Computed values

DFT-r2SCAN predicts that tetragonal lutetium pyrogermanate has a B/G of 2.28, a P-wave velocity VP of 5.85 km s⁻¹, a sound velocity vT (shear mode) of 3.08 km s⁻¹, a mean sound velocity vm of 3.44 km s⁻¹, a characteristic Debye temperature Θ of 440 K and a κph,min of 1.2 W m⁻¹ K⁻¹.
DFT-r2SCAN predicts that BiOsSe in P21/c has a B/G of 1.57, a P-wave velocity VP of 4.42 km s⁻¹, a sound velocity vT (shear mode) of 2.59 km s⁻¹, a mean sound velocity vm of 2.87 km s⁻¹, a characteristic Debye temperature Θ of 308 K and a κph,min of 0.69 W m⁻¹ K⁻¹.
DFT-r2SCAN gives tetragonal Ba2MgZn4Al3 in P-4m2, #115 (remark: metallic, and in good metals electrons carry most of the heat) a B/G of 1.67, a P-wave velocity VP of 4.34 km s⁻¹, a sound velocity vT (shear mode) of 2.50 km s⁻¹, a mean sound velocity vm of 2.78 km s⁻¹, a characteristic Debye temperature Θ of 290 K and a κph,min of 0.64 W m⁻¹ K⁻¹.
DFT-r2SCAN gives La2RuCu3 in Cm (remark: metallic, and in good metals electrons carry most of the heat) a B/G of 4.29, a P-wave velocity VP of 3.29 km s⁻¹, a sound velocity vT (shear mode) of 1.39 km s⁻¹, a mean sound velocity vm of 1.57 km s⁻¹, a characteristic Debye temperature Θ of 173 K and a κph,min of 0.46 W m⁻¹ K⁻¹.